Within r2SCAN+rVV10, trigonal Zr4C3Bi2 in P-3m1 is found to have a net magnetization of 0.0 μ_B/atom.
tetragonal WO3 in P4/ncc was studied in r2SCAN, where its ρ_calc equals 7.11 g/cm³, its ΔE vs. competing phases equals 5 meV/atom and its E_coh equals 6.43 eV atom⁻¹. Measurements on WO3 (P21/c) find a density of 7.16 g/cm³ (crystalline, approximate) and a cohesive energy of 2439.8 kJ/mol (standard enthalpy of atomisation at 298 K).
Within RPA, on RPBE's structures, a (001)-oriented orthorhombic Ru4GaAl4Ge surface in Pmma (sites: 2) is found to have a RPA adsorption energy of H of -0.47 eV, a CO adsorption energy (RPA) of -0.12 eV and an E_ads(H) − E_ads(CO) (RPA) of -0.34 eV.
Within r2SCAN, orthorhombic Ba4GeO3 in Cmcm is found to have a ρ_calc of 5.74 g/cm³, a ΔE vs. competing phases of 26 meV/atom, an E_coh of 4.79 eV atom⁻¹ and a DOS at E_F of 0.03 per eV per atom.
trigonal NaHf6TaC6Bi2 in P-3m1 was studied in r2SCAN, where its E_f equals -0.8 eV atom⁻¹.
Within r2SCAN+rVV10, orthorhombic NiPtSiP2Se in Pca21 is found to have a net magnetization of 0.0 μ_B/atom.
triclinic PbGd15O24 in P1 was studied in r2SCAN, where its mean atomic volume equals 16 A^3/atom.
Within r2SCAN, cubic Ti3NbC3N in Pm-3m is found to have a net magnetization of 0.0 μ_B/atom.
triclinic Bi16Ge2Si10O47(O2) in P1 was studied in HSEsol, where its E_f equals -2.0 eV atom⁻¹.
BaCaSi in Pnma was studied in r2SCAN+rVV10, where its ρ_calc equals 3.49 g/cm³, its ΔE vs. competing phases equals -39 meV/atom and its E_coh equals 3.64 eV atom⁻¹.
Within r2SCAN+U, monoclinic Li2MnSc2O5 in C2/m is found to have a theoretical band gap of 2.6 eV.
orthorhombic Pb2InTe2Br in Cmcm was studied in r2SCAN+rVV10, where its E_exf equals 26.7 meV/Å^2.